We ran PBE0-D3(BJ)/SMD//B3LYP-D4 on the aqueous cleavage of the Ga-O bond of Ga(OH)2(H2O)-OSn(OH)3 (a cluster model of an oxide of In, Ga, Zn or Sn, such as IGZO or ITO) by HF2⁻ (3 additional explicit waters, etchant concentration 1 mol/L, via initial coordination of the entering group to the metal) (remark: this method missed its lab check; includes the metal's uptake of water; the metal may hold too few waters; forms with a further bridge, which can be much lower, were left out) and found that its G(reactant complex) − G(separated reactants) at 25 °C is -56.4 kJ mol⁻¹, its Gibbs free energy difference ΔG at 25 °C of transition state 1 (Ga-F formation accompanied by H transfer) with respect to the sum of the isolated reactants is -44.2 kJ mol⁻¹, its Gibbs free energy of the intermediate (bond intact, new non-water ligand on the metal) relative to the separated reactants at 25 °C is -65.0 kJ mol⁻¹, its Gibbs free energy of TS2 (Ga–O bond cleavage) relative to the separated reactants at 25 °C is -48.3 kJ mol⁻¹ and its relative free energy of the product complex (PC) at 25 °C, with the sum of the isolated reactants set to zero is -71.6 kJ mol⁻¹. We ran PBE0-D3(BJ)/SMD//B3LYP-D4 on the aqueous cleavage of the Si-C bond of Si(OH)3-CH2NH2 (a cluster model of a low-k film, as made or after a plasma) by water (neat H₂O, associative path, 3 added explicit H₂O) (remark: this method missed its lab check) and found that its G(reactant complex) − G(separated reactants) at 25 °C is -5.1 kJ mol⁻¹, its G_rel of the 1st TS (forming Si–O bond, 25 °C, zero at separated reactants) is 45.9 kJ mol⁻¹, its free energy of the adduct intermediate relative to the isolated reactants at 25 °C is 21.9 kJ mol⁻¹, its ΔG_TS2 relative to the free reactants (Si-C breaking with H transfer, T = 25 °C) is 101.5 kJ mol⁻¹ and its relative free energy of the product complex (PC) at 25 °C, with the sum of the isolated reactants set to zero is -108.3 kJ mol⁻¹. We ran LC-ωPBE-D3(BJ)/SMD//B3LYP-D4 on Si–O bond cleavage in the silicon oxynitride cluster model Si(NH₂)₂(OH)-OSiH₃ by HF together with H₃O⁺ in aqueous solution (associative mechanism, 3 additional explicit waters, preformed etchant complex at 1 mol/L) (remark: this method missed its lab check) and found that its G(reactant complex) − G(separated reactants) at 25 °C is -22.4 kJ mol⁻¹, its G_rel of the 1st TS (Si–F formation with 2-fold H transfer, 25 °C, separated reactants as reference) is -7.5 kJ mol⁻¹, its relative Gibbs energy of intermediate 1 (adduct, 25 °C, separated reactants = 0) is -63.1 kJ mol⁻¹, its ΔG(TS2, 2 H transfers) vs. separated reactants at 25 °C is -59.5 kJ mol⁻¹, its free energy of intermediate 2 (an adduct) with respect to the isolated reactants at 25 °C is -106.8 kJ mol⁻¹ and its ΔG(TS3, Si–O formation) vs. separated reactants at 25 °C is -81.0 kJ mol⁻¹. We ran r2SCAN-D4/SMD//B3LYP-D4 on the oxidation by H₂O₂ in water of the Si–Ge bond in SiGe under native oxide (modeled as a Si(OSiH₃)(GeH₃)₂-GeH₃ cluster) (stepwise oxidative pathway, 1 M etchant, 3 added explicit waters) (remark: this method missed its lab check) and found that its G(reactant complex) − G(separated reactants) at 25 °C is 28.9 kJ mol⁻¹, its free energy of the adduct intermediate relative to the isolated reactants at 25 °C is 71.4 kJ mol⁻¹, its Gibbs energy of the second transition state relative to the separated reactants (Ge-O forms, Si-Ge breaks, O-O breaks and 2 H transfers, 25 °C) is 56.0 kJ/mol and its relative free energy of the product complex (PC) at 25 °C, with the sum of the isolated reactants set to zero is -416.8 kJ mol⁻¹. We ran DLPNO-CCSD(T)/CBS//B3LYP-D4 plus ωB97M-V/SMD solvation on Si–Si bond oxidation in Si(SiH₃)F₂-SiH₃ (Si cluster model) by aqueous HO₂⁻ (stepwise oxidative pathway, 1 M etchant, 3 added explicit waters) (remark: this method missed its lab check) and found that its G(reactant complex) − G(separated reactants) at 25 °C is 26.8 kJ mol⁻¹, its relative Gibbs energy of intermediate 1 (adduct, 25 °C, separated reactants = 0) is 14.3 kJ mol⁻¹, its Gibbs energy of the second transition state relative to the separated reactants (Si-O forms and Si-O breaks, 25 °C) is 19.0 kJ/mol, its Gibbs energy of the second intermediate relative to the separated reactants (with the bond whole, 25 °C) is 14.9 kJ/mol, its Gibbs energy of the third transition state relative to the separated reactants (Si-O forms and Si-O breaks, 25 °C) is 23.1 kJ/mol and its Gibbs energy of the third reaction intermediate (adduct) minus the summed Gibbs energies of the individual reactants at 25 °C is -42.3 kJ mol⁻¹. We ran r2SCAN-D4/SMD//B3LYP-D4 on the oxidation of the Ge–H bond in the germanium cluster model GeH₂(GeH₃)-H by HO₂⁻ in water (3 additional explicit water molecules, 1 M etchant, single-step oxidation) (remark: this method missed its lab check) and found that its G(reactant complex) − G(separated reactants) at 25 °C is 20.0 kJ mol⁻¹, its free energy of activation (ΔG‡) measured from the separate reactants for rupture of the Ge-H and O-O bonds to give new Ge-O and H-O bonds at 25 °C is 82.8 kJ mol⁻¹ and its relative free energy of the product complex (PC) at 25 °C, with the sum of the isolated reactants set to zero is -336.2 kJ mol⁻¹. When Si–O bond cleavage by NH₃ in the low-k organosilicate cluster model Si(CH₃)(OH)₂-OSiH₃ in aqueous solution (with 3 extra explicit water molecules and 1 M etchant, via an associative route) is calculated with DLPNO-CCSD(T)/CBS//B3LYP-D4 plus ωB97M-V/SMD solvation (remark: this method missed its lab check), the G(reactant complex) − G(separated reactants) at 25 °C is 34.8 kJ mol⁻¹, the G_rel of the 1st TS (forming Si–N bond, 25 °C, zero at separated reactants) is 60.8 kJ mol⁻¹, the free energy of the adduct intermediate relative to the isolated reactants at 25 °C is 59.2 kJ mol⁻¹, the Gibbs free energy of TS2 (Si–O bond cleavage) relative to the separated reactants at 25 °C is 119.7 kJ mol⁻¹ and the relative free energy of the product complex (PC) at 25 °C, with the sum of the isolated reactants set to zero is 91.5 kJ mol⁻¹. We ran ωB97M-V/C-PCM//B3LYP-D4 on the aqueous cleavage of the Sn-O bond of Sn(OH)3-OZn(OH)(H2O)2 (a cluster model of an oxide of In, Ga, Zn or Sn, such as IGZO or ITO) by water (hydrolysis pathway, in pure water, 3 extra water molecules treated explicitly) (remark: this method missed its lab check; includes the metal's uptake of water; the metal may hold too few waters; forms with a further bridge, which can be much lower, were left out) and found that its G(reactant complex) − G(separated reactants) at 25 °C is -112.6 kJ mol⁻¹, its Gibbs free energy of activation for Sn–O bond cleavage at 25 °C relative to the separated reactants is -59.6 kJ mol⁻¹ and its relative free energy of the product complex (PC) at 25 °C, with the sum of the isolated reactants set to zero is -62.4 kJ mol⁻¹. We ran ωB97M-V/SMD//B3LYP-D4 on the aqueous cleavage of the Si-Cl bond of Si(OSiH3)3-Cl (a cluster model of SiO2 with leftover Cl) by HF2⁻ (3 further explicit waters, etchant at 1 mol/L, associative path) (remark: this method missed its lab check) and found that its G(reactant complex) − G(separated reactants) at 25 °C is 36.3 kJ mol⁻¹, its G_rel of the 1st TS (forming Si–F bond, 25 °C, zero at separated reactants) is 39.3 kJ mol⁻¹, its free energy of the adduct intermediate relative to the isolated reactants at 25 °C is 8.2 kJ mol⁻¹, its Gibbs free energy of TS2 (Si–Cl bond cleavage) relative to the separated reactants at 25 °C is 17.1 kJ mol⁻¹ and its relative free energy of the product complex (PC) at 25 °C, with the sum of the isolated reactants set to zero is -46.3 kJ mol⁻¹. When the cleavage of the Si–N bond of the silicon nitride cluster model Si(OH)₃-NH₂ by H₃PO₄ in aqueous solution (with 3 extra explicit water molecules and 1 M etchant, via an associative route) is calculated with ωB97M-V/C-PCM//B3LYP-D4 (remark: this method missed its lab check), the G(reactant complex) − G(separated reactants) at 25 °C is -5.5 kJ mol⁻¹, the G_rel of the 1st TS (forming Si–O bond, 25 °C, zero at separated reactants) is -0.5 kJ mol⁻¹, the free energy of the adduct intermediate relative to the isolated reactants at 25 °C is -36.0 kJ mol⁻¹, the Gibbs free energy of TS2 (Si–N bond cleavage) relative to the separated reactants at 25 °C is -15.1 kJ mol⁻¹ and the relative free energy of the product complex (PC) at 25 °C, with the sum of the isolated reactants set to zero is -72.8 kJ mol⁻¹. When the aqueous cleavage of the Si-Si bond of SiH2-SiH2 in the ring SiH2(SiH2)3 (a cluster model of amorphous silicon) by HF (with 3 extra explicit water molecules and 1 M etchant, via an associative route) is calculated with ωB97M-V/C-PCM//B3LYP-D4 (remark: this method missed its lab check), the G(reactant complex) − G(separated reactants) at 25 °C is 31.5 kJ mol⁻¹, the G_rel of the 1st TS (Si–F formation with 2-fold H transfer, 25 °C, separated reactants as reference) is 86.5 kJ mol⁻¹, the relative Gibbs energy of intermediate 1 (adduct, 25 °C, separated reactants = 0) is 84.3 kJ mol⁻¹, the ΔG_TS2 (Si-Si breaking, T = 25 °C, relative to the free reactants) is 86.5 kJ mol⁻¹, the ΔG(separated reactants → Int2) at 25 °C, with the bond cleaved and a new substituent on the central atom is 68.7 kJ mol⁻¹ and the Gibbs energy ΔG of transition state 3 (involving 2 hydrogen transfers) at 25 °C referenced to the reactants at infinite separation is 73.1 kJ mol⁻¹. When aqueous-phase Si–O bond scission by HF + H₃O⁺ in the SiO₂ model cluster Si(OSiH₃)₂Cl-OSiH₃ (associative mechanism, 3 additional explicit waters, preformed etchant complex at 1 mol/L) is calculated with ωB97M-V/C-PCM//B3LYP-D4 (remark: this method missed its lab check), the G(reactant complex) − G(separated reactants) at 25 °C is 51.8 kJ mol⁻¹, the Gibbs free energy difference ΔG at 25 °C of transition state 1 (Si-F formation accompanied by H transfer) with respect to the sum of the isolated reactants is 86.0 kJ mol⁻¹, the relative Gibbs energy of intermediate 1 (adduct, 25 °C, separated reactants = 0) is 72.3 kJ mol⁻¹, the free energy of intermediate 2 (an adduct) with respect to the isolated reactants at 25 °C is 59.9 kJ mol⁻¹ and the relative free energy of the product complex (PC) at 25 °C, with the sum of the isolated reactants set to zero is 30.0 kJ mol⁻¹. We ran LC-ωPBE-D3(BJ)/SMD//B3LYP-D4 on the aqueous cleavage of the Ge-Si bond of GeH2(SiH3)-SiH3 (a cluster model of SiGe) by water (helped by F⁻) (3 further explicit waters, etchant at 1 mol/L, direct path with no adduct) (remark: this method missed its lab check) and found that its G(reactant complex) − G(separated reactants) at 25 °C is 18.9 kJ mol⁻¹, its ΔG(separated reactants → intermediate) at 25 °C, with the bond cleaved and a new substituent on the central atom is 181.7 kJ mol⁻¹ and its relative free energy of the product complex (PC) at 25 °C, with the sum of the isolated reactants set to zero is 42.8 kJ mol⁻¹. We ran DLPNO-CCSD(T)/CBS//B3LYP-D4 plus ωB97M-V/SMD solvation on HO₂⁻ oxidation of the silicon–hydrogen bond of SiF₃-H in aqueous medium (stepwise oxidative pathway, 1 M etchant, 3 added explicit waters) (remark: this method missed its lab check) and found that its G(reactant complex) − G(separated reactants) at 25 °C is 16.9 kJ mol⁻¹, its free energy of the adduct intermediate relative to the isolated reactants at 25 °C is -56.6 kJ mol⁻¹, its relative Gibbs energy of TS2 at 25 °C (forming H–O, breaking Si–H and O–O, separated reactants = 0) is 0.2 kJ mol⁻¹ and its relative free energy of the product complex (PC) at 25 °C, with the sum of the isolated reactants set to zero is -525.8 kJ mol⁻¹. We ran r2SCAN-D4/SMD//B3LYP-D4 on Ge–Si bond oxidation by peracetic acid in water (Ge(SiH₃)(OH)₂–SiH₃ cluster model of SiGe) (stepwise oxidative pathway, 1 M etchant, 3 added explicit waters) (remark: this method missed its lab check) and found that its G(reactant complex) − G(separated reactants) at 25 °C is 13.5 kJ mol⁻¹, its G_rel of the 1st TS (Ge–O formation with 3-fold H transfer, 25 °C, separated reactants as reference) is 53.1 kJ mol⁻¹, its relative Gibbs energy of intermediate 1 (adduct, 25 °C, separated reactants = 0) is 21.8 kJ mol⁻¹, its Gibbs energy of the second transition state relative to the separated reactants (Si-O forms and Ge-O breaks, 25 °C) is 67.0 kJ/mol, its Gibbs energy of the second intermediate relative to the separated reactants (with the bond whole, 25 °C) is 49.1 kJ/mol and its Gibbs energy of the third transition state relative to the separated reactants (Ge-O forms, Ge-Si breaks, O-O breaks and 2 H transfers, 25 °C) is 54.2 kJ/mol. When the aqueous cleavage of the Si-O bond of Si(OH)3-OAs(OH)2 (a cluster model of arsenic-doped oxide) by acid hydrolysis with H3O⁺ (with 3 extra explicit water molecules and 1 M etchant, via an associative route) is calculated with ωB97M-V/C-PCM//B3LYP-D4 (remark: this method missed its lab check; probably too high, as the hydronium must stay beside the bond), the G(reactant complex) − G(separated reactants) at 25 °C is 27.6 kJ mol⁻¹, the Gibbs free energy difference ΔG at 25 °C of transition state 1 (Si-O formation accompanied by H transfer) with respect to the sum of the isolated reactants is 73.8 kJ mol⁻¹, the free energy of the adduct intermediate relative to the isolated reactants at 25 °C is 73.6 kJ mol⁻¹, the ΔG(separated reactants → TS2) for Si–O bond cleavage with transfer of hydrogen at 25 °C is 76.5 kJ mol⁻¹ and the relative free energy of the product complex (PC) at 25 °C, with the sum of the isolated reactants set to zero is 38.5 kJ mol⁻¹. When the aqueous ZrF₃-OZr(OH)₃ + HF reaction (Zr–O cleavage, ZrO₂ cluster model) (3 additional explicit waters, etchant concentration 1 mol/L, via initial coordination of the entering group to the metal) is calculated with LC-ωPBE-D3(BJ)/SMD//B3LYP-D4 (remark: this method missed its lab check; includes the metal's uptake of water; the metal may hold too few waters; forms with a further bridge, which can be much lower, were left out), the G(reactant complex) − G(separated reactants) at 25 °C is -84.7 kJ mol⁻¹, the Gibbs free energy difference ΔG at 25 °C of transition state 1 (Zr-F formation accompanied by H transfer) with respect to the sum of the isolated reactants is -58.6 kJ mol⁻¹, the Gibbs free energy of the intermediate (bond intact, new non-water ligand on the metal) relative to the separated reactants at 25 °C is -142.9 kJ mol⁻¹, the Gibbs free energy of TS2 (Zr–O bond cleavage) relative to the separated reactants at 25 °C is -86.3 kJ mol⁻¹ and the relative free energy of the product complex (PC) at 25 °C, with the sum of the isolated reactants set to zero is -95.4 kJ mol⁻¹. We ran PBE0-D3(BJ)/SMD//B3LYP-D4 on the aqueous Ga(OH)₂(H₂O)-PH₂ + H₃PO₄ reaction (Ga–P cleavage, GaP cluster model) (3 additional explicit waters, etchant concentration 1 mol/L, via initial coordination of the entering group to the metal) (remark: this method missed its lab check; includes the metal's uptake of water; the metal may hold too few waters) and found that its G(reactant complex) − G(separated reactants) at 25 °C is -30.4 kJ mol⁻¹, its G_rel of the 1st TS (forming Ga–O bond, 25 °C, zero at separated reactants) is -1.6 kJ mol⁻¹, its relative Gibbs energy of intermediate 1 (bond intact, new group other than H2O on the metal center, 25 °C, separated reactants = 0) is -48.4 kJ mol⁻¹, its ΔG(TS2, 2 H transfers) vs. separated reactants at 25 °C is 11.7 kJ mol⁻¹, its ΔG(IM2) relative to isolated reactants (bond unbroken, new metal-bound group other than H₂O, T = 25 °C) is -19.1 kJ mol⁻¹ and its relative free energy of the product complex (PC) at 25 °C, with the sum of the isolated reactants set to zero is -38.0 kJ mol⁻¹. When the aqueous cleavage of the Si-N bond of Si(NH2)3-NHCH3 (a cluster model of SiCN) by HF (3 further explicit waters, etchant at 1 mol/L, associative path) is calculated with ωB97M-V/SMD//B3LYP-D4 (remark: this method missed its lab check), the G(reactant complex) − G(separated reactants) at 25 °C is -13.1 kJ mol⁻¹, the G_rel of the 1st TS (forming Si–F bond, 25 °C, zero at separated reactants) is 0.4 kJ mol⁻¹, the free energy of the adduct intermediate relative to the isolated reactants at 25 °C is -53.7 kJ mol⁻¹, the Gibbs free energy of TS2 (Si–N bond cleavage) relative to the separated reactants at 25 °C is -30.9 kJ mol⁻¹ and the relative free energy of the product complex (PC) at 25 °C, with the sum of the isolated reactants set to zero is -97.9 kJ mol⁻¹. We ran r2SCAN-D4/SMD//B3LYP-D4 on the aqueous reaction SiF₃-CH₃ + H2O (Si–C cleavage, low-k organosilicate cluster model) (no further explicit waters, etchant at 1 mol/L, direct path with no adduct) (remark: this method missed its lab check) and found that its G(reactant complex) − G(separated reactants) at 25 °C is 11.6 kJ mol⁻¹, its Gibbs energy of the transition state relative to the separated reactants (Si-O forms, Si-C breaks and H transfer, 25 °C) is 179.0 kJ/mol and its relative free energy of the product complex (PC) at 25 °C, with the sum of the isolated reactants set to zero is -66.0 kJ mol⁻¹. When the aqueous cleavage of the Si-N bond of Si(NH2)3-NH2 (a cluster model of silicon nitride) by H2F3⁻ (3 further explicit waters, etchant at 1 mol/L, associative path) is calculated with LC-ωPBE-D3(BJ)/SMD//B3LYP-D4 (remark: this method missed its lab check), the G(reactant complex) − G(separated reactants) at 25 °C is -8.3 kJ mol⁻¹, the G_rel of the 1st TS (forming Si–F bond, 25 °C, zero at separated reactants) is 10.3 kJ mol⁻¹, the free energy of the adduct intermediate relative to the isolated reactants at 25 °C is -42.8 kJ mol⁻¹, the ΔG(separated reactants → TS2) for Si–N bond cleavage with transfer of hydrogen at 25 °C is -15.1 kJ mol⁻¹ and the relative free energy of the product complex (PC) at 25 °C, with the sum of the isolated reactants set to zero is -84.6 kJ mol⁻¹. We ran r2SCAN-D4/SMD//B3LYP-D4 on the oxidation of a model Si(100) site by H₂O₂ in water (Si-Si bond of SiH₂-Si, edge of a Si10 cage with H caps) (stepwise oxidative pathway, 1 M etchant, 3 added explicit waters) (remark: this method missed its lab check) and found that its G(reactant complex) − G(separated reactants) at 25 °C is 28.4 kJ mol⁻¹, its Gibbs free energy of the intermediate (bond intact) relative to the separated reactants at 25 °C is 90.7 kJ mol⁻¹, its G(TS2) − G(separated reactants) at 25 °C (TS2: Si–O formation, Si–Si and O–O cleavage) is 102.0 kJ mol⁻¹ and its relative free energy of the product complex (PC) at 25 °C, with the sum of the isolated reactants set to zero is -428.2 kJ mol⁻¹. When the aqueous cleavage of the Si-Si bond of SiH2(OH)-SiH3 (a cluster model of silicon) by HF (3 further explicit waters, etchant at 1 mol/L, associative path) is calculated with PBE0-D3(BJ)/SMD//B3LYP-D4 (remark: this method missed its lab check), the G(reactant complex) − G(separated reactants) at 25 °C is 15.6 kJ mol⁻¹, the relative Gibbs energy of intermediate 1 (adduct, 25 °C, separated reactants = 0) is 56.4 kJ mol⁻¹, the ΔG_TS2 (Si-Si breaking, T = 25 °C, relative to the free reactants) is 83.7 kJ mol⁻¹, the ΔG(separated reactants → Int2) at 25 °C, with the bond cleaved and a new substituent on the central atom is 72.2 kJ mol⁻¹ and the relative free energy of the product complex (PC) at 25 °C, with the sum of the isolated reactants set to zero is -84.1 kJ mol⁻¹. We ran ωB97M-V/SMD//B3LYP-D4 on the aqueous cleavage of the Si-H bond of Si(SiH3)(PH2)(OH)-H (a cluster model of silicon with phosphorus) by HF (3 further explicit waters, etchant at 1 mol/L, associative path) (remark: this method missed its lab check) and found that its G(reactant complex) − G(separated reactants) at 25 °C is 25.4 kJ mol⁻¹, its free energy of the adduct intermediate relative to the isolated reactants at 25 °C is 55.3 kJ mol⁻¹, its ΔG‡ of TS2 (Si–H scission with H transfer, 25 °C) measured from the separated reactants is 67.0 kJ mol⁻¹ and its relative free energy of the product complex (PC) at 25 °C, with the sum of the isolated reactants set to zero is -77.1 kJ mol⁻¹.